DFT results

Calculations on an O atom (bonded to 2 In, 1 Ga and 1 Zn; 2.63 Å from the defect) at an O vacancy holding two H (charge +2; as one H on metal and a hydroxyl; the missing O was bonded to 2 In, 1 Ga and 1 Zn; nearest metals Ga at 1.7 Å, Zn at 2.2 Å, In at 2.3 Å, In at 2.3 Å and In at 3.7 Å) in a-InGaZnO<sub>4</sub> (cooling rate 270 K/ps) with r²SCAN (remark: not checked against measurements; a learned potential made the glass; without the cell's charged background, about 0.2 eV higher per unit of positive charge; with the core hole its sign may differ) yield an initial-state ΔBE(O 1s) vs. the O mean in the defect-free film of 0.07 eV and an initial-state ΔBE(O 1s) vs. the same atom without the defect of 0.15 eV.